DFT results

Calculations on an O atom (bonded to 1 In and 2 Zn; 3.83 Å from the defect) at interstitial H (charge +1; as a hydroxyl; nearest metals Ga at 2.5 Å, In at 2.7 Å, In at 2.7 Å, In at 2.8 Å and Zn at 3.1 Å) in low-density amorphous InGaZnO4 (5.53 g/cm³) with HSE06 on r2SCAN geometries (remark: such values missed their lab check; a learned potential made the glass) yield a ¹⁷O quadrupolar coupling constant C_Q of 4.56 MHz.